formula; system; theory; remark; dissociation energy at 0 K [eV]
the gas-phase dissociation HfCl2(OH)⁻ → HfCl2 + OH⁻; -; ωB97M-V//ωB97X-D3(BJ); not checked against measurements; 4.89
gas-phase dissociation TaCl5(NHMe2)⁺ (in loosely held pieces) → TaCl4(NHMe2)⁺ + Cl; -; ωB97M-V//ωB97X-D3(BJ); not checked against measurements; 1.26
gas-phase fragmentation of the rearranged VH4⁺ cation to H⁺ and neutral VH3; -; ωB97M-V//ωB97X-D3(BJ); not checked against measurements; 8.64
gas-phase dissociation SiCl3(OtBu)⁺ → SiCl3⁺ + OtBu; -; ωB97M-V//ωB97X-D3(BJ); not checked against measurements; 3.01
dissociation of NbO2Br⁻ into NbOBr and O⁻ in the gas phase; -; ωB97M-V//ωB97X-D3(BJ); "not checked against measurements; unsure, as CCSD(T) disagrees"; 7.58
bond cleavage in isolated ZrCl3(NC4H8)⁻ giving ZrCl3 + NC4H8⁻; ligand: pyrrolidino; ωB97M-V//ωB97X-D3(BJ); not checked against measurements; 4.37
HO2⁻(g) → OH⁻(g) + O(g); parent molecule: hydroperoxyl radical; ωB97M-V//ωB97X-D3(BJ); not checked against measurements; 2.08
gas-phase dissociation W(C2Me2)(CO)4⁻ → W(CO)4⁻ + MeC≡CMe; C2Me2: 2-butyne; ωB97M-V//ωB97X-D3(BJ); not checked against measurements; 1.54